First-principles data

formula & symmetry & system & functional & surface energy [J/m2] \\
\hline
covellite CuS & P6$_{3}$/mmc, hexagonal & (11$\bar{2}$0) facet & r²SCAN & 0.48 \\
Ga$_{3}$BN$_{4}$ & Cm, monoclinic & (1 1 $\bar{1}$) facet & r²SCAN & 1.39 \\
Sc4Zr2Ti3Al19 & Pmmm & (010) surface & r²SCAN & 1.72 \\
Cu2Ga2SeS3 & C2 & (11-1) surface & r²SCAN & 0.50 \\
Sr$_{2}$CaSO$_{4}$F$_{4}$ & Pmma, orthorhombic & (0 2 1) facet & r²SCAN & 0.43 \\
Ni$_{3}$Si & Pm$\bar{3}$m, cubic & (2 2 1) facet, no spin & r²SCAN & 2.41 \\
ordered In$_{0.2}$Al$_{0.8}$N & P2$_{1}$, monoclinic & (3 0 1) facet & r²SCAN & 2.25 \\
Cu$_{2}$Ni$_{3}$Sc & P6$_{3}$mc, hexagonal & (11$\bar{2}$0) facet, no spin & r²SCAN & 2.02 \\